Al3P2N (No. 115) / TASK / average electron effective mass: 0.35 mₑ